{"compound": "Na2O", "space_group": "Fm-3m", "system": "Mg substituting for Na, 1 in 32", "method": "GGA-PBE", "substitution energy [eV]": -0.60}
{"compound": "monoclinic La2O3", "space_group": "#12", "system": "chlorine dopant on an oxygen site (ClO) (4-fold site), under -2.4% of biaxial strain in the (10-10) plane, 1 in 24", "method": "WC", "remark": "doubtful: it includes the strain energy of another functional's geometry", "substitution energy [eV]": 4.55}